{"compound": "Co2BiO6", "space_group": "P-31m", "system": "(11-20) facet, film 9.7 angstroms in thickness", "method": "DFT-HSE06", "remark": "doubtful", "electron affinity (EA) [eV]": 6.69}
{"compound": "BaScAuTe3", "space_group": "P2_1/m", "system": "(1 1 0) facet, film 11.5 angstroms in thickness", "method": "DFT-PBEsol", "electron affinity (EA) [eV]": 3.39}
{"compound": "ordered CdS0.5Te0.5", "space_group": "Pmn2_1", "system": "(1 0 0) facet, film 13.1 angstroms in thickness", "method": "TASK", "electron affinity (EA) [eV]": 3.28}
{"compound": "Rb2AgCoCl6", "space_group": "P-3m1", "system": "(10-10) facet, film 5.9 angstroms in thickness", "method": "N12-SX", "electron affinity (EA) [eV]": 3.03}
{"compound": "BiAsSe3", "space_group": "R3m", "system": "2D sheet, 3 ML", "method": "vdW-DF-C09", "electron affinity (EA) [eV]": 5.03}
{"compound": "LiCdPSe4", "space_group": "I-4", "system": "(1 0 0) facet, film 9.3 angstroms in thickness", "method": "DFT-r2SCAN", "electron affinity (EA) [eV]": 3.79}
{"compound": "Ca2Hf3O8", "space_group": "C2/m", "system": "(110) surface, 10.9 Å film", "method": "DFT-HSE06", "electron affinity (EA) [eV]": 1.72}
{"compound": "Ga5PAs3Sb", "space_group": "Imm2", "system": "(010) surface, 8.1 Å film", "method": "DFT-PBEsol", "electron affinity (EA) [eV]": 4.06}
{"compound": "BiBO3", "space_group": "P2_1/c", "system": "(1 0 0) facet, film 12.4 angstroms in thickness", "method": "PBEsol+D3(BJ)", "electron affinity (EA) [eV]": 2.23}
{"compound": "LiCl", "space_group": "P6_3/mmc", "system": "(10-10) facet, film 12.3 angstroms in thickness", "method": "DFT-HSE06", "electron affinity (EA) [eV]": 1.52}
{"compound": "EuOBr", "space_group": "P4/nmm", "system": "(1 0 0) facet, film 9.9 angstroms in thickness", "method": "DFT-HSE06", "remark": "doubtful", "electron affinity (EA) [eV]": 4.30}
{"compound": "Ag2HfCl6", "system": "2D sheet", "method": "DFT (LDA)", "electron affinity (EA) [eV]": 4.69}
{"compound": "LiSbO3", "space_group": "R-3c", "system": "(11-20) facet, film 10.4 angstroms in thickness", "method": "DFT-PBEsol", "electron affinity (EA) [eV]": 6.20}
{"compound": "CoTeI", "space_group": "P2_1/m", "system": "2D sheet, thickness 1 layer", "method": "TASK", "electron affinity (EA) [eV]": 3.92}
{"compound": "SrInClBr2", "space_group": "P2_1/m", "system": "(0 1 0) facet, film 11.8 angstroms in thickness", "method": "r2SCAN+SOC", "electron affinity (EA) [eV]": 2.24}
{"compound": "Ag2PdO2", "space_group": "C2/m", "system": "(1 1 0) facet, film 5.6 angstroms in thickness", "method": "DFT-PBEsol", "electron affinity (EA) [eV]": 5.50}